r²SCAN+U gives VZnNaF$_6$ (space group P$\bar{3}$1c) an effective mass of holes in the a–b plane of 44 m0.
DFT-r2SCAN predicts that GaRh$_2$Y (space group P4/mmm) has a magnitude of the Ga quadrupole coupling constant of 11.4 MHz and a highest zero-field quadrupole resonance frequency of the Ga nuclei of 5.72 MHz.